Simulation summary

compound; space group; observed; method; formation energy per atom [eV/atom]
cubic Laves phase LaIr2; -; -; r2SCANh; -0.82
tetragonal dicopper antimonide (Cu2Sb); P4/nmm, tetragonal; formation enthalpy -2.75 kcal/mol; HSEsol; -0.06
delta-erbium(III) sulfide; P2_1/m, monoclinic; -; DFT (LDA); -2.17
monoclinic potassium lutetium tungstate; -; -; revPBE+D3; -2.47
monoclinic tungsten tetrachloride (WCl4); C2/m, monoclinic; formation enthalpy -443.1 kJ/mol (298 K); DFT-r2SCAN; -1.04
2-manganese tetraphosphide; -; -; PBE+D3; -0.48
tetragonal sodium thioantimonate; P-42_1c, tetragonal; -; OFR2; -0.83
hexagonal praseodymium(III) oxide; -; formation enthalpy -1820 kJ/mol, or -3.78 eV/atom (A-type (hexagonal), 298.15 K); DFT-PBE; -3.27